DFT results

C₂HfSc₃Sn₂ (P3m1), (11-20) surface, 6.7-Å-thick slab by hybrid DFT (HSE06) -> work function 2.9 eV
Se₂Te₂TiZr (Pm), nanosheet, 1L by rVV10 -> work function 5.1 eV